Computed values

amorphous InGaZnO<sub>4</sub> with a low mass density of 5.24 g cm⁻³, O atom (neighbours Ga at 1.86 Å (which has 4 O), In at 2.20 Å (5 O), In at 2.32 Å (5 O), In at 2.43 Å (5 O); 2.75 Å from the defect) at an O vacancy holding one H (charge +1; as H on metal; the missing O was bonded to 1 In, 1 Ga and 1 Zn; nearest metals Zn at 1.8 Å, In at 2.0 Å, Ga at 2.8 Å, Zn at 3.0 Å and Zn at 3.3 Å) | HSE06 ΔSCF on r²SCAN geometries (remark: not checked against measurements; a learned potential made the glass; the structure isn't a minimum in HSE06; without the cell's charged background, about 0.2 eV higher per unit of positive charge) | O 1s chemical shift in binding energy, referenced to the average of all O sites in the defect-free film 0.19 eV
monoclinic ordered Hf<sub>0.5</sub>Zr<sub>0.5</sub>O<sub>2</sub> in Pc, no. 7, F<sub>O</sub>-Mg<sub>Hf</sub> pair, atomically ordered alloy, global-minimum geometry for each charge state q | r2SCAN (remark: not checked against measurements) | relaxation volume in charge state -1 with the Fermi level at the valence band maximum 0.7 Å^3 | relaxation volume for q = -1, E<sub>F</sub> at the CBM -1.4 Å^3 | dΔE_f/dε for (001) in-plane biaxial strain (positive in tension), q = -1, ε<sub>F</sub> = 0 at the VBM 21 meV/% | strain derivative of the defect formation energy under uniaxial tension along [100], charge state -1, Fermi level at the VBM 21 meV/%
the gas-phase dissociation PdO → Pd + O | B2GP-PLYP-D3(BJ)//ωB97X-D3(BJ) (remark: not checked against measurements) | bond dissociation energy D_0 2.05 eV
SeOCl + O⁻ channel of DEA to gaseous SeO<sub>2</sub>Cl | PBE0-D3(BJ)//ωB97X-D3(BJ) (remark: not checked against measurements) | thermochemical onset at 0 K 1.02 eV
shorted capacitor of wurtzite Al0.67Sc0.33N (0001) on Pt(111) and under Al(111), 8 cation planes thick, ordered alloy with zigzag chains of the rarer cation, fcc Pt and fcc Al strained to fit the film, abrupt single-domain model, at the bottom electrode | LDA on r²SCAN+rVV10 geometries (remark: the same calculation in r2SCAN+rVV10 missed its lab check; an electrode reconstructed; includes any change in the interface's bonding) | electron barrier change ΔΦ<sub>n</sub> upon polarization switching (away from the electrode minus toward it) -0.49 eV
Y-doped rocksalt AlN with 8.33% of the cation sites substituted, fully relaxed Al<sub>44</sub>Y<sub>4</sub>N<sub>48</sub> supercell, one special quasi-random structure | PBEsol (remark: the same calculation in r2SCAN+rVV10 missed its lab check) | energy relative to the wurtzite phase 263.8 meV per formula unit
the reaction AlH(acac)* → Al(acac)* + H* on Ru(0001), acac: acetylacetonate | optB88-vdW//rev-vdW-DF2 (remark: this method puts whole depositions too far uphill) | energy change of the surface reaction, each species adsorbed on its own -0.03 eV
wurtzite AlN alloyed with Ca and Hf at 8.33% and 8.33% of the cation sites, respectively, (0001) growth plane, -2% biaxial strain, disorder represented by a single quasi-random Al<sub>40</sub>Ca<sub>4</sub>Hf<sub>4</sub>N<sub>48</sub> supercell | r²SCAN+rVV10 (remark: this method missed its lab check) | ion-clamped dielectric constant perpendicular to c 4.58 | ε<sub>∞</sub>,∥ 4.83